Calculated properties

| Crystal | Symmetry | Case | Theory | Result |
|---|---|---|---|---|
| Ca2GeSi | Amm2 | - | PET-MAD-S 1.6 (machine-learned potential) | lowest zone-center optical phonon frequency (negative if imaginary) 106.9 1/cm |
| AlRu2Sc2 | Immm, No. 71 | ε_biax = +1.6% in the (001) plane, all other strains zero | PET-OMat-S (machine-learned potential) | lowest zone-center optical phonon frequency (negative if imaginary) 117.4 1/cm |
| W2Nb2Ge3Si5 | P4mm | - | GGA-PBEsol | lowest zone-center optical phonon frequency (negative if imaginary) 133.7 1/cm; phonon resistivity ρph perpendicular to c at room temperature 12.88 uOhm cm; phonon-limited electrical resistivity ρc at room temperature 42.44 uOhm cm; electron-phonon coupling strength λ 0.188; mean free path of electrons at room temperature 13.12 nm |
| AlB2-type chromium diboride | P6/mmm, No. 191 | [1-100]–[11-20] shear strain: +1.5% | MACE-MPA-0 (machine-learned potential) | lowest zone-center optical phonon frequency (negative if imaginary) 373.1 1/cm |
| Sr6ZrSe8 | Fm-3m | - | GGA-PBEsol | lowest zone-center optical phonon frequency (negative if imaginary) 57.69 1/cm; mean electronic dielectric constant ε∞ 5.621; Tr(κL)/3 at room temperature 3.325 W m-1 K-1; directionally averaged lattice thermal conductivity at room temperature without isotope scattering 3.378 W m-1 K-1; n_avg (long-wavelength limit, mean over directions) 2.371; refractive index difference ne − no 0.000 |
| NbHf2Si | P4/mmm, No. 123 | - | PET-OMAD-S (machine-learned potential) | lowest zone-center optical phonon frequency (negative if imaginary) 92.20 1/cm |
| Cu2BaP4 | I4/mmm, No. 139 | - | MACE-MPA-0 (machine-learned potential) | lowest zone-center optical phonon frequency (negative if imaginary) 44.88 1/cm |
| double perovskite Sr2AlTaO6 | Fm-3m | - | r²SCAN | lowest zone-center optical phonon frequency (negative if imaginary) 48.74 1/cm; mean electronic dielectric constant ε∞ 4.016; n_avg (long-wavelength limit, mean over directions) 2.004; refractive index difference ne − no 0.000 |
| IrNbTaV | F-43m, No. 216 | in the TiTaNbIr lattice | PET-OMAD-S (machine-learned potential) | lowest zone-center optical phonon frequency (negative if imaginary) 135.0 1/cm |
| SnVS2Se2 | P-3m1, No. 164 | - | rVV10 | lowest zone-center optical phonon frequency (negative if imaginary) 28.39 1/cm |
| SrRhSi | P4/nmm | on the lattice of SrCoSi | HSE | lowest zone-center optical phonon frequency (negative if imaginary) 96.21 1/cm |
| ZnO2 | Pa-3 | +2% biaxial strain in the (001) plane | PET-OMat-S (machine-learned potential) | lowest zone-center optical phonon frequency (negative if imaginary) 114.2 1/cm |
| TiTaW4 | Cmmm | - | PET-OMAD-S (machine-learned potential) | lowest zone-center optical phonon frequency (negative if imaginary) 135.8 1/cm |
| lithium hafnium chloride | R-3, No. 148 | - | HSE06+D3 | lowest zone-center optical phonon frequency (negative if imaginary) 86.44 1/cm |
| CuNiAs | F-43m, No. 216 | - | GGA-PBEsol | lowest zone-center optical phonon frequency (negative if imaginary) 168.2 1/cm |
| baddeleyite titania | - | +1.5% biaxial strain parallel to (001) | HSE | lowest zone-center optical phonon frequency (negative if imaginary) 113.2 1/cm |
| Ta2VCo2Ru | C2/m | - | GGA-PBEsol | lowest zone-center optical phonon frequency (negative if imaginary) 78.42 1/cm |
| KLiZnSe2 | I-4m2 | - | SOGGA | lowest zone-center optical phonon frequency (negative if imaginary) 80.50 1/cm; mean electronic dielectric constant ε∞ 5.365; n_avg (long-wavelength limit, mean over directions) 2.316 |
| Ir3CoSb4Te4 | R3, No. 146 | ε_biax = +2.4% in the (0001) plane, all other strains zero | HSE | lowest zone-center optical phonon frequency (negative if imaginary) 90.44 1/cm |
| CuRuHfSi2 | I-4m2, No. 119 | +2.25% biaxial strain parallel to (001) | r²SCAN | lowest zone-center optical phonon frequency (negative if imaginary) 105.4 1/cm |
| SnBa3S4 | Pmm2, No. 25 | - | GGA-PBEsol | lowest zone-center optical phonon frequency (negative if imaginary) 36.90 1/cm |
| BaSrRhGe | R3m | - | PET-MAD-S 1.6 (machine-learned potential) | lowest zone-center optical phonon frequency (negative if imaginary) 63.59 1/cm |
| PbSnNb10 | C2/m, No. 12 | under uniaxial strain of -0.75% in the [100] direction | PET-OMAD-S (machine-learned potential) | lowest zone-center optical phonon frequency (negative if imaginary) 68.57 1/cm |
| Ga6NP5 | Pmm2, No. 25 | - | GFN1-xTB (tight binding) | lowest zone-center optical phonon frequency (negative if imaginary) 64.48 1/cm |